DFT results

optB88-vdW//rev-vdW-DF2 gives Al(C2H5)2* + RuF5* → Al(C2H5)2F* + RuF4* on RuAl(100) (Al termination) (remark: the same calculation in rev-vdW-DF2 missed its lab check; a lower minimum lies just before the saddle) an activation barrier from the separately adsorbed reactants of 0.30 eV. rev-vdW-DF2 predicts that MoCl4* + SiI3* → MoCl3* + SiClI3* on Mo3Si(110) (Si termination) (remark: this method missed its lab check) has an activation barrier from the separately adsorbed reactants of 1.14 eV. rev-vdW-DF2 predicts that the reaction CH3C(CH2)O* + O* → CH2C(CH2)O* + OH* on the Ru(10-15) surface (remark: this method missed its lab check; the barrier may be too low, as DFT didn't follow the whole path) has an activation barrier from the separately adsorbed reactants of 1.38 eV. r2SCAN+rVV10//rev-vdW-DF2 predicts that the reaction MoCp(CO)2(NO)* + H* → Mo(CO)2(NO)* + CpH* on Mo(110) precovered with 4.6 H per nm² (1.75 nm² cell) (remark: the same calculation in rev-vdW-DF2 missed its lab check on clean surfaces' barriers; the barrier may be too high, as the path starts above the reactants' lowest state; the path may rise further; only an estimate, as no saddle converged; further bonds break past the saddle) has an activation barrier from the separately adsorbed reactants of 3.74 eV. r2SCAN+rVV10//rev-vdW-DF2 gives the reaction Ti(NH)F4* + H* → Ti(NH)F3* + HF* on N/Ti-terminated TiN(100) (remark: the same calculation in rev-vdW-DF2 missed its lab check; a reactant or product has no intact minimum) an activation barrier from the separately adsorbed reactants of 1.70 eV. r2SCAN+rVV10//rev-vdW-DF2 predicts that AlH(CH3)2F* + TaF4* → Ta(CH3)F4* + AlH(CH3)F* on Al3Ta(110) (Al termination) (remark: the same calculation in rev-vdW-DF2 missed its lab check) has an activation barrier from the separately adsorbed reactants of 1.25 eV. optB88-vdW//rev-vdW-DF2 gives adsorbed AlH(CH3)2I + adsorbed Cu → adsorbed AlH(CH3)I + adsorbed Cu(CH3) on Al-terminated θ-CuAl2(001) (remark: the same calculation in rev-vdW-DF2 missed its lab check; the surface itself rearranges; the saddle is only one stage's, and another may be higher; DFT didn't follow the whole path) an activation barrier from the separately adsorbed reactants of 0.61 eV. optB88-vdW//rev-vdW-DF2 gives the reaction CH2CHC* + O* → CHCHC* + OH* on the Rh(111) surface (remark: the same calculation in rev-vdW-DF2 missed its lab check) an activation barrier from the separately adsorbed reactants of 1.40 eV. RPBE//rev-vdW-DF2 gives the reaction N2H4* + Br* → NH2NH* + HBr* on N-terminated ε-TaN(10-11) an activation barrier from the separately adsorbed reactants of 1.82 eV. optB88-vdW//rev-vdW-DF2 predicts that the reaction TiBr4* + Si* → TiBr3* + SiBr* on Si-terminated C54-TiSi2(111) (remark: the same calculation in rev-vdW-DF2 missed its lab check; the surface itself rearranges; the barrier may be too low, as DFT didn't follow the whole path) has an activation barrier from the separately adsorbed reactants of 0.41 eV. optB88-vdW//rev-vdW-DF2 gives the reaction Ni(EtCp)* + O* → Ni(cyclo[C(CHCH3)CHCHCHCH])* + OH* on Ni(111) (remark: the same calculation in rev-vdW-DF2 missed its lab check; the barrier may be too low, as DFT didn't follow the whole path) an activation barrier from the separately adsorbed reactants of 0.88 eV. rev-vdW-DF2 gives the reaction CH2CH* + O* → C2H2* + OH* on Ir(211) (remark: this method missed its lab check) an activation barrier from the separately adsorbed reactants of 1.89 eV. rev-vdW-DF2 gives the reaction Ti(N(CH3)2)2Cl2* + Al(N(CH3)2)2* → Al(N(CH3)2)2Cl* + Ti(N(CH3)2)2Cl* on Al-terminated Al3Ti(110) (remark: this method missed its lab check) an activation barrier from the separately adsorbed reactants of 0.94 eV. optB88-vdW//rev-vdW-DF2 gives the step in which adsorbed AlI3 and adsorbed CoCl2 react to give adsorbed AlClI3 and adsorbed CoCl on Al/Co-terminated CoAl(110) (remark: the same calculation in rev-vdW-DF2 missed its lab check; an adsorbate has partly split; close to its periodic image, so may depend on the cell's size; only an estimate, as no saddle converged) an activation barrier from the separately adsorbed reactants of 0.46 eV. rev-vdW-DF2 predicts that the step in which adsorbed Al(CH3)2Cl and adsorbed ScBr3 react to give adsorbed Al(CH3)2BrCl and adsorbed ScBr2 on Al/Sc-terminated Al3Sc(111) (remark: this method missed its lab check; a lower path, on which other bonds change too, may exist; only an estimate, as no saddle converged) has an activation barrier from the separately adsorbed reactants of 1.40 eV. rev-vdW-DF2 predicts that the reaction H2O* + O* → 2 OH* on Si-terminated tetragonal WSi2(112) (remark: this method missed its lab check; the surface itself rearranges; a lower minimum lies just before the saddle; the top lies below the separated reactants or products) has an activation barrier from the separately adsorbed reactants of -0.32 eV.